When a Zn atom (neighbours O at 1.91, 1.91 and 2.03 Å; H at 1.71 Å; nearest metal Zn at 2.61 Å; 1.71 Å from the defect) at an O vacancy holding two H (charge 0; as two H on metals; the missing O was bonded to 1 Ga and 3 Zn; nearest metals Zn at 1.6 Å, Ga at 1.9 Å, Zn at 1.9 Å, Zn at 3.0 Å and Zn at 3.2 Å) in a-Ga-Zn-O (cation ratio Ga:Zn = 1:2) is calculated with LAK on r2SCAN geometries (remark: such values missed their lab check; a learned potential made the glass), the C_Q(⁶⁷Zn) is 21.2 MHz and the electric field gradient asymmetry parameter is 0.40.

When a Zn atom (bonded to 5 O; to 4 O without the defect; 3.31 Å from the defect) at an O vacancy holding one H (charge -1; as H on metal; the missing O was bonded to 1 In, 1 Ga and 2 Zn; nearest metals Ga at 1.5 Å, In at 1.9 Å, Zn at 2.2 Å, In at 3.0 Å and In at 3.6 Å) in a-InGaZnO (In:Ga:Zn = 2:1:2) is calculated with LAK on r2SCAN geometries (remark: such values missed their lab check; a learned potential made the glass; metals trap two of the electrons, and in HSE06 such forms are almost never as stable as charge +1; the sign means little, as η is near 1), the C_Q(⁶⁷Zn) is -5.9 MHz.

We ran LAK on r2SCAN geometries on a Zn atom (with a share of the trapped electrons; neighbours O at 1.89 and 1.94 Å; nearest metal Ga at 2.54 Å; 1.62 Å from the defect) at an O vacancy (charge 0; the missing O was bonded to 2 Ga and 1 Zn; nearest metals Zn at 1.6 Å, Ga at 1.8 Å, Ga at 1.8 Å, Zn at 3.2 Å and In at 3.4 Å) in amorphous InGaZnO4 (cooled at 270 K/ps) (remark: such values missed their lab check; a learned potential made the glass) and found that its C_Q(⁶⁷Zn) is 42.3 MHz and its electric field gradient asymmetry parameter is 0.28.

When a Zn atom (bonded to 4 O; to 3 O without the defect; 3.87 Å from the defect) at an O vacancy holding one H (charge -1; as H on metal; the missing O was bonded to 1 In, 1 Ga and 2 Zn; nearest metals Zn at 1.6 Å, In at 1.6 Å, Zn at 2.1 Å, Zn at 2.4 Å and Ga at 2.9 Å) in a-InGaZnO (In:Ga:Zn = 1:1:4) is calculated with LAK on r2SCAN geometries (remark: such values missed their lab check; a learned potential made the glass; it may ionize in a larger cell; metals trap two of the electrons, and in HSE06 such forms are almost never as stable as charge +1), the C_Q(⁶⁷Zn) is 31.8 MHz.

We ran LAK on r2SCAN geometries on a Zn atom (bonded to 4 O; 2.76 Å from the defect) at an O vacancy holding one H (charge +1; as H on metal; the missing O was bonded to 1 In, 1 Ga and 2 Zn; nearest metals Ga at 1.8 Å, Zn at 2.0 Å, In at 2.1 Å, Zn at 2.7 Å and Zn at 3.0 Å) in a-InGaZnO (In:Ga:Zn = 5:1:6) (remark: such values missed their lab check; a learned potential made the glass) and found that its C_Q(⁶⁷Zn) is 26.0 MHz.

We ran HSE06 on r2SCAN geometries on a Zn atom (bonded to 4 O at 1.93 to 2.00 Å) (the lower in coupling of 2 such) in a-InGaZnO (In:Ga:Zn = 4:2:3) (non-defective cell, melt-quench realization 3) (remark: such values missed their lab check; a learned potential made the glass) and found that its C_Q(⁶⁷Zn) is -11.5 MHz.

We ran r2SCAN on a Zn atom (bonded to 4 O; 3.18 Å from the defect) at an O vacancy holding one H (charge -1; as H on metal; the missing O was bonded to 1 In, 1 Ga and 1 Zn; nearest metals Zn at 1.5 Å, Ga at 1.6 Å, In at 2.4 Å, Ga at 3.1 Å and Zn at 3.3 Å) in a-InGaZnO (In:Ga:Zn = 1:3:2) (remark: such values missed their lab check; a learned potential made the glass; the structure isn't a minimum in HSE06; metals trap two of the electrons, and in HSE06 such forms are almost never as stable as charge +1) and found that its C_Q(⁶⁷Zn) is 20.1 MHz and its electric field gradient asymmetry parameter is 0.69.

When a Zn atom (bonded to 4 O; 3.26 Å from the defect) at an O vacancy (charge 0; the missing O was bonded to 1 In and 2 Ga; nearest metals In at 1.5 Å, Ga at 1.7 Å, Ga at 2.8 Å, Zn at 3.2 Å and Zn at 3.3 Å) in a-InGaZnO (In:Ga:Zn = 2:1:1) is calculated with r2SCAN (remark: such values missed their lab check; a learned potential made the glass), the C_Q(⁶⁷Zn) is -30.8 MHz and the electric field gradient asymmetry parameter is 0.69.

When a Zn atom (bonded to 4 O; 3.46 Å from the defect) at an O vacancy holding two H (charge +2; as one H on metal and a hydroxyl; the missing O was bonded to 1 Ga and 3 Zn; nearest metals Ga at 1.7 Å, Zn at 2.0 Å, Zn at 2.1 Å, Zn at 2.4 Å and Ga at 3.3 Å) in a-InGaZnO (In:Ga:Zn = 1:3:6) is calculated with LAK on r2SCAN geometries (remark: such values missed their lab check; a learned potential made the glass; includes a lasting rearrangement of the glass), the C_Q(⁶⁷Zn) is 18.6 MHz.

When a Zn atom (bonded to 4 O; 3.87 Å from the defect) at an O vacancy (charge 0; the missing O was bonded to 3 In and 1 Zn; nearest metals Zn at 1.9 Å, In at 2.1 Å, In at 2.2 Å, In at 2.7 Å and Zn at 3.3 Å) in a-In-Zn-O (cation ratio In:Zn = 1:1) is calculated with HSE06 on r2SCAN geometries (remark: such values missed their lab check; a learned potential made the glass; the structure isn't a minimum in HSE06; it may ionize in a larger cell), the C_Q(⁶⁷Zn) is 19.8 MHz.

When a Zn atom (bonded to 4 O; to 5 O without the defect; 2.33 Å from the defect) at interstitial H (charge -1; as a hydroxyl; nearest metals Zn at 2.2 Å, Zn at 2.3 Å, Zn at 2.4 Å, Zn at 2.6 Å and In at 2.8 Å) in amorphous In-Zn oxide (In:Zn = 1:3) is calculated with r2SCAN (remark: such values missed their lab check; a learned potential made the glass; it may ionize in a larger cell; metals trap two of the electrons, and in HSE06 such forms are almost never as stable as charge +1), the C_Q(⁶⁷Zn) is 15.0 MHz and the electric field gradient asymmetry parameter is 0.65.

We ran LAK on r2SCAN geometries on a Zn atom (neighbours O at 2.00, 2.01 and 2.08 Å; H at 1.58 Å; nearest metal Zn at 3.08 Å; 1.58 Å from the defect) at interstitial H (charge -1; as H on metal; nearest metals Zn at 1.6 Å, Zn at 1.9 Å, Zn at 2.8 Å, Zn at 3.0 Å and In at 3.1 Å) in a-InGaZnO (In:Ga:Zn = 2:1:3) (remark: such values missed their lab check; a learned potential made the glass; the structure isn't a minimum in HSE06; usually not the lowest form at this charge; the sign means little, as η is near 1) and found that its C_Q(⁶⁷Zn) is 16.5 MHz and its electric field gradient asymmetry parameter is 0.94.